DFT results

formula; symmetry; case; method; remark; isotropic component of the ¹⁸³W hyperfine interaction [MHz]
monoclinic HfO2; P21/c; La on Hf's site next to W on Hf's site, charge 0, spin 1/2, about C1 symmetry, nucleus: W with 7 O at 1.92 to 2.23 Å, part of the defect and with the most spin; DD-PBE0 on HSE06 geometries; "transition-metal guests' couplings missed their lab check; much of the isotropic part may be the PAW potential's error; the PAW potential made test molecules' isotropic parts too large; the orbital term is left out, and may be large; the isotropic part lacks core polarization"; -197
HfZrO4; Pc; Al on Zr's site next to W on Hf's site, polar orthorhombic phase, Hf and Zr in alternate (001) planes, charge -3, spin 1, about C1 symmetry, nucleus: W with 6 O at 2.09 to 2.26 Å and 1 Zr at 2.77 Å, part of the defect and with the most spin; DFT-HSE06; "transition-metal guests' couplings missed their lab check; much of the isotropic part may be the PAW potential's error; the PAW potential made test molecules' isotropic parts too large; the orbital term is left out, and may be large; the isotropic part lacks core polarization; in a test radical the isotropic part was over 25% off the all-electron value"; -174